Calculated properties

the lithium tin fluoride LiSnF5 (space group C2/c, #15) was studied in r2SCAN, where its electron effective mass m* equals 0.83 m₀.

the radium cadmium molybdenum oxide Ra2CdMoO6 (space group Fm-3m, #225) was studied in r2SCAN, where its electron effective mass m* equals 1.90 m₀.

Within r2SCAN, BiCuSCl2 (space group Cmcm, #63) is found to have an electron effective mass m* of 0.44 m₀.

the yttrium tungsten oxide Y3WO7 (space group C2221, #20) was studied in r2SCAN+U, where its electron effective mass m* equals 1.20 m₀.

the cesium gadolinium sulfide CsGdS4 (space group P4/nbm, #125) was studied in r2SCAN+rVV10, where its electron effective mass m* equals 0.72 m₀.

AgRhF5 (space group C2/c) was studied in r2SCAN, where its electron effective mass m* equals 2.80 m₀.

Within r2SCAN, Na5TlF6 (space group C2/m) is found to have an electron effective mass m* of 0.81 m₀.

the cesium thallium indium bromide CsTlIn2Br8 (space group I-4, #82) was studied in r2SCAN+rVV10, where its electron effective mass m* equals 1.10 m₀.